| compound | case | theory | remark | result |
|---|---|---|---|---|
| hydroxylated α-Al2O3(0001), with 15.3 bridging OH per nm² | band of the bend of OH bonded to two Al (the highest in wavenumber of 4 such; one mode per cell) at the reacting site after the step O-SiMe3* + AlMe3 → O-AlMe2* + SiMe4 (earlier: SiMe3(NMe2) binds at O-H and loses NMe2 as HNMe2), 1.4 nm² cell | rev-vdW-DF2 | not checked against measurements; the product may have lower forms | IR intensity per cell with the field normal to the surface 3.9 km/mol |
| hydroxylated monoclinic HfO2(001), with 7.6 bridging OH per nm² | band of the bend of OH bonded to three Hf (mixed with the bend of OH bonded to two Hf; the lower in wavenumber of 2 such; one mode per cell) at the reacting site before the step O-H* + O-HfCl3* → (O)2HfCl2* + HCl (earlier: HfCl4 binds at O-H and loses Cl as HCl; one surface proton had also moved), 1.1 nm² cell | rev-vdW-DF2 | not checked against measurements; less sure, as it couples to atoms that were held | IR intensity per cell with the field normal to the surface 26 km/mol |
| otherwise hydrogen-terminated Si(110) surface | band of the rock of AsH2 bonded to Ge (mixed with the wag of AsH2 bonded to Ge; one mode per cell) at the reacting site after the step AsH3(g) → AsH2* + H* (at two bonded surface atoms (bare Ge and bare Ge)), 1.3 nm² surface cell | PBEsol | not checked against measurements; the product may have lower forms | IR intensity per cell with the field normal to the surface 0.1 km/mol |
| bare (111)-oriented Rh | band of the up-and-down vibration of H bonded to three Rh (mixed with the in-plane vibration of H bonded to three Rh; 3 modes per cell) at the reacting site before the step SiH3* → SiH2* + H* (earlier: SiH4 dissociates at its bond to H), 1.0 nm² surface cell | PBEsol | not checked against measurements; two H had left the Si atom beforehand, which the equation doesn't show | IR intensity per cell with the field normal to the surface 0.0 km/mol |
| alpha-cristobalite SiO₂ (101) surface carrying 4.9 × 10¹⁴ single silanols/cm² | band of the bend of OH bonded to Si (mixed with the motion of the slab's own bonds; one mode per cell) at the reacting site before the step O-HfCl3* + H2 → O-HfHCl2* + HCl (earlier: HfCl4 binds at O-H and loses Cl as HCl), 1.6 nm² surface cell | PBEsol | not checked against measurements; less sure, as it couples to atoms that were held; rough, from few k-points | total in-plane IR intensity per cell (both components added) 370 km/mol |
| W(110), with half a layer of O in threefold hollows (2×1) | band of the W-O stretch of O bonded to Hf and three W (mixed with the Hf-O stretch of O bonded to Hf and three W; Hf-O stretch of O bonded to Hf and two W; the highest in wavenumber of 3 such; one mode per cell) at the reacting site after the step HfCl4 → HfCl3* + Cl*, 1.1 nm² cell | rev-vdW-DF2 | not checked against measurements; the product may have lower forms | IR intensity per cell with the field normal to the surface 0.2 km/mol |
| zinc-blende ZnS(110) with 1 ML of H₂S (one per surface Zn), one-third dissociated into SH and H | band of the Zn-S stretch of SH bonded to Hf and Zn (mixed with the antisymmetric Hf-Cl stretch of Cl bonded to Hf; 2 modes per cell) at the reacting site after the step S-H* + HfCl4 → S-HfCl3* + HCl, 1.2 nm² surface cell | r2SCAN+rVV10 | not checked against measurements; the product may have lower forms | IR intensity per cell with the field normal to the surface 32 km/mol |
| bare Mo(110) | band of the antisymmetric deformation of CH3 bonded to C (2 modes per cell) at the reacting site after the step EtSH → SEt* + H* (EtSH dissociates at a bond to H), 1.1 nm² cell | PBEsol | not checked against measurements; the product may have lower forms | IR intensity per cell with the field normal to the surface 4.4 km/mol |
| bare (0001)-oriented Ru | band of the bend of CH bonded to two C and Ru (mixed with the C-C stretch of CH bonded to two C and Ru; C-C stretch of CH bonded to two C; the 4th highest in wavenumber of 6 such; 2 modes per cell) at the reacting site before the step C5H5* + H* → CpH (earlier: CpH dissociates at a bond to H), 1.0 nm² surface cell | PBEsol | not checked against measurements | IR intensity per cell with the field normal to the surface 0.2 km/mol |
| hydroxylated (001) face of monoclinic-phase ZrO₂ with bridge-bonded OH at an areal density of 7.5 nm⁻² | band of the bend of OH bonded to two Zr (the 3rd highest in wavenumber of 4 such; 3 modes per cell) at the reacting site before the step O-H* + SiMe3(NMe2) → O-SiMe3* + HNMe2, 1.1 nm² surface cell | PBEsol | not checked against measurements; less sure, as it couples to atoms that were held | IR intensity per cell with the field normal to the surface 48 km/mol |
| Ge(100)-(2×1) surface made up of H–Ge–Ge–OH dimers with all OH groups on one side of the row | band of the O-H stretch of weakly hydrogen-bonded OH bonded to Ge (one mode per cell) at the reacting site after the step O-H* + HfCl4 → O-HfCl3* + HCl, 1.3 nm² surface cell | r2SCAN+rVV10 | not checked against measurements; the product may have lower forms | IR intensity per cell with the field normal to the surface 9.1 km/mol |
| OH-terminated amorphous InGaZnO₄ (6.9 OH nm⁻²) | band of the O-H stretch of hydrogen-bonded OH bonded to In and Zn (one mode per cell) at the reacting site before the step O-H* + O-SiH2(NHtBu)* → (O)2SiH2* + tBuNH2 (earlier: SiH2(NHtBu)2 binds at O-H and loses NHtBu as tBuNH2), 1.2 nm² surface cell | r2SCAN+rVV10 | not checked against measurements; one small patch, and a learned potential made the glass | IR intensity per cell with the field normal to the surface 5.4 km/mol |
| β-Si₃N₄(0001) with NH₂ and NH coverages of 6.0 and 6.0 nm⁻² | band of the bend of CH bonded to two C and Ru (mixed with the C-C stretch of CH bonded to two C and Ru; the 2nd highest in wavenumber of 4 such; 2 modes per cell) at the reacting site after the step N-H* + RuCp2 → N-Ru(C5H5)* + CpH, 1.5 nm² surface cell | rev-vdW-DF2 | not checked against measurements; the product may have lower forms | IR intensity per cell with the field normal to the surface 0.2 km/mol |
| AlN(101̄0) passivated with one OH group on every outermost Al and one H atom on every outermost N | band of the C-H stretch of CH3 bonded to N (mixed with the antisymmetric C-H stretch of CH3 bonded to N; the 2nd highest in wavenumber of 3 such; one mode per cell) at the reacting site after the step O-H* + Hf(NMe2)4 → O-Hf(NMe2)3* + HNMe2, 0.9 nm² surface cell | PBEsol | not checked against measurements; the product may have lower forms | IR intensity per cell with the field normal to the surface 63 km/mol |
| otherwise clean Si0.25Ge0.75(001)-2×1 | band of the bend of SiH bonded to two Ge and Si (the lower in wavenumber of 2 such; one mode per cell) at the reacting site before the step H* + H* → H2(g) (at neighbouring atoms of two dimers in one row (Si-H and Si-H)), 2.5 nm² surface cell | r2SCAN+rVV10 | not checked against measurements | IR intensity per cell with the field normal to the surface 0.0 km/mol |
| clean AlAs(110) | band of the C-C stretch of CH3 bonded to C (mixed with the rock of CH3 bonded to C; the higher in wavenumber of 2 such; 2 modes per cell) at the reacting site after the step AsH2C(CH3)3(g) → AsHC(CH3)3* + H* (at two bonded surface atoms (bare Al and bare As)), 1.4 nm² cell | PBEsol | not checked against measurements; the product may have lower forms; rough, from few k-points | total in-plane IR intensity per cell (both components added) 6.9 km/mol |